Compound & Space group & Theory & Mean atomic volume [Å3/atom] \\
\hline
rhombohedral MgGeTe2 & R-3m & r2SCAN+rVV10 & 26.5 \\
orthorhombic Cu2Ni4(TeO6)(TeO3)2 & P21212 & r2SCAN+U & 12.7 \\